Q: What does TM give for Cd substituting for Sc in Sc2C (P-3m1) (1 in 18)?
A: The density of states within about 0.4 eV of the Fermi level is 0.720 states/eV per atom.

Q: What does SCAN give for Si substituting for Ga in SrPtGa (P-6m2) (1 in 8)?
A: The density of states within about 0.4 eV of the Fermi level is 0.607 states/eV per atom.

Task: estimate the PBEsol result for a neutral Ga-on-La antisite in SrLaGa2 (P-1) (32-atom cell).
Answer: density of states within about 0.4 eV of the Fermi level 0.750 states/eV per atom

Task: estimate the r2SCAN result for a neutral Cu vacancy (V(Cu)) in Zr4PtCu (P4/mmm, tetragonal) (24-site supercell).
Answer: density of states within about 0.4 eV of the Fermi level 0.714 states/eV per atom

Task: estimate the PBEsol result for TaMo2Si6 (C222, orthorhombic).
Answer: density of states within about 0.4 eV of the Fermi level 0.271 states/eV per atom

Task: estimate the r2SCAN+D4 result for a neutral S vacancy (V(S)) (next to 3 Al and 1 Zn) in ZnAl5S8 (I-4m2, tetragonal) (28-site supercell).
Answer: density of states within about 0.4 eV of the Fermi level 0.159 states/eV per atom

Task: estimate the r2SCAN result for HfCoIn5 (P4/mmm, tetragonal).
Answer: density of states within about 0.4 eV of the Fermi level 0.434 states/eV per atom

Q: What does r2SCAN+SOC give for neutral antisite Zn on the Rh sublattice (Zn(Rh)) (next to 4 Rh, 4 W and 4 Zn) in W2Rh3Zn (P4/mmm, tetragonal) (24-site supercell)?
A: The density of states within about 0.4 eV of the Fermi level is 0.468 states/eV per atom.

Q: What does vdW-DF-cx give for TiV2Cr (P4/mmm, tetragonal)?
A: The density of states within about 0.4 eV of the Fermi level is 1.431 states/eV per atom.

Q: What does PBEsol give for substitutional Zn on the Ni site (Zn(Ni)) in UNiSn (F-43m, cubic) (1 out of 8)?
A: The density of states within about 0.4 eV of the Fermi level is 2.168 states/eV per atom, the spin polarisation near the Fermi level is 81.02 %, the net spin moment of the cell is 17.48 μB and the largest spin moment on one atom is 1.879 μB.

Task: estimate the PBEsol result for substitutional Ga on the Pt site (Ga(Pt)) (next to 8 Fe and 4 Pt) in Fe5Pt3 (Cmmm, orthorhombic) (1 out of 12).
Answer: density of states within about 0.4 eV of the Fermi level 0.972 states/eV per atom, spin polarisation near the Fermi level -34.41 %, net spin moment of the cell 57.05 μB and largest spin moment on one atom 2.747 μB

Q: What does SCAN+rVV10 give for substitutional B on the C site (B(C)) (next to 1 Si, 2 Ti and 1 W) in WTi2SiC4 (Pm, monoclinic) (1 out of 16)?
A: The density of states within about 0.4 eV of the Fermi level is 0.302 states/eV per atom.

Q: What does HSE12 give for neutral antisite B on the N sublattice (B(N)) in Ti2BN (Cmcm, orthorhombic) (32-site supercell)?
A: The density of states within about 0.4 eV of the Fermi level is 0.221 states/eV per atom.

Task: estimate the PBEsol result for a neutral Sn vacancy (V(Sn)) (site 1 of 3) in Ca2RhPt3Sn4 (P-4m2, tetragonal) (30-site supercell).
Answer: density of states within about 0.4 eV of the Fermi level 0.518 states/eV per atom

Task: estimate the HSE06 result for substitutional Ga on the Al site (Ga(Al)) in ScAl2Si (P4/mmm, tetragonal) (1 out of 16).
Answer: density of states within about 0.4 eV of the Fermi level 0.324 states/eV per atom

Task: estimate the mTASK result for substitutional Mn on the Co site (Mn(Co)) in Ir7Co (Fm-3m, cubic) (1 out of 4).
Answer: density of states within about 0.4 eV of the Fermi level 0.765 states/eV per atom, spin polarisation near the Fermi level -2.64 % and largest spin moment on one atom 4.237 μB

Task: estimate the r2SCAN result for substitutional Ag on the Si site (Ag(Si)) in A15 trichromium silicide (1 out of 8).
Answer: density of states within about 0.4 eV of the Fermi level 0.658 states/eV per atom

Q: What does r2SCAN give for substitutional Ti on the Sc site (Ti(Sc)) in ScTe2 (C2/m, monoclinic) (1 out of 10)?
A: The density of states within about 0.4 eV of the Fermi level is 0.277 states/eV per atom.

Task: estimate the PBEsol result for a neutral vanadium vacancy (Vac(V)) in V2W2CN3 (Fmm2, orthorhombic) (24-site supercell).
Answer: density of states within about 0.4 eV of the Fermi level 0.292 states/eV per atom

Task: estimate the PBEsol result for Fe3Co4Ga (P4/mmm, tetragonal).
Answer: density of states within about 0.4 eV of the Fermi level 0.680 states/eV per atom, spin polarisation near the Fermi level -45.78 % and largest spin moment on one atom 2.801 μB

Q: What does r2SCAN give for a neutral Nb vacancy in Nb2PtPd9 (P4/mmm) (24-atom cell) (remark: doubtful)?
A: The density of states within about 0.4 eV of the Fermi level is 0.748 states/eV per atom.

Task: estimate the PBEsol result for ScPd2Pb (Fm-3m).
Answer: density of states within about 0.4 eV of the Fermi level 0.484 states/eV per atom

Q: What does PBEsol give for a neutral Co interstitial in UCoGa5 (P4/mmm) (28-atom cell)?
A: The density of states within about 0.4 eV of the Fermi level is 0.997 states/eV per atom, the spin polarisation near the Fermi level is 4.89 % and the largest spin moment on one atom is 0.605 μB.

Q: What does BEEF-vdW give for YCo3Cu2 (P6/mmm, hexagonal)?
A: The density of states within about 0.4 eV of the Fermi level is 0.853 states/eV per atom, the spin polarisation near the Fermi level is -51.60 % and the largest spin moment on one atom is 1.415 μB.

Task: estimate the HSE06 result for Hf7NbRh2Zn2 (P4mm, tetragonal) (middle one of the dopant pairs).
Answer: density of states within about 0.4 eV of the Fermi level 0.486 states/eV per atom

Task: estimate the HSE06 result for neutral antisite Zr on the Hf sublattice (Zr(Hf)) in ordered Hf0.25Zr0.75Bi (Pmmn, orthorhombic) (32-site supercell).
Answer: density of states within about 0.4 eV of the Fermi level 0.480 states/eV per atom

Task: estimate the r2SCAN+rVV10 result for a neutral native Mo interstitial (Mo(i)) in WMo2VSe8 (Pmm2, orthorhombic) (24-site supercell) (remark: doubtful: the cells may differ in a second way, such as a distortion that only some of them made, so their differences needn't come from the stated change).
Answer: density of states within about 0.4 eV of the Fermi level 0.208 states/eV per atom

Q: What does HISS give for substitutional Sc on the Ti site (Sc(Ti)) in TiPtCu4 (F-43m, cubic) (1 out of 4)?
A: The density of states within about 0.4 eV of the Fermi level is 0.357 states/eV per atom.

Q: What does HSE12+SOC give for substitutional Ge on the P site (Ge(P)) (next to 3 Al and 1 In) in InAl5N3P3 (P3m1, trigonal) (1 out of 12)?
A: The density of states within about 0.4 eV of the Fermi level is 0.059 states/eV per atom.

Task: estimate the PBEsol result for Sc2V2Ge2N (I4/mmm, tetragonal).
Answer: density of states within about 0.4 eV of the Fermi level 0.762 states/eV per atom

Q: What does PBEsol give for CrPt4PdP (P4/mmm, tetragonal)?
A: The density of states within about 0.4 eV of the Fermi level is 0.707 states/eV per atom, the spin polarisation near the Fermi level is 74.08 % and the largest spin moment on one atom is 3.030 μB.

Q: What does PBEsol give for neutral O at an interstitial site (O(i)) in WGeSi (I4mm, tetragonal) (36-site supercell) (remark: doubtful: it relaxed to a cell whose proportions differ from the given one's by over 8%)?
A: The density of states within about 0.4 eV of the Fermi level is 0.225 states/eV per atom.